Computed values

crystal, case, functional, remark, smallest-magnitude principal value of the ²⁷Al hyperfine tensor [MHz], principal ²⁷Al hyperfine coupling of second-largest magnitude [MHz], principal ²⁷Al hyperfine coupling of largest magnitude [MHz]
w-aluminum nitride, "S_N–Ti_Al pair, charge +1, spin 1/2, about Cs symmetry, nucleus: Al with 4 N at 1.86 to 1.94 Å, 2.76 Å from the atom with the most spin, mean of 2 alike", HSE06, the isotropic part lacks core polarization, 11.7, 12.8, 13.2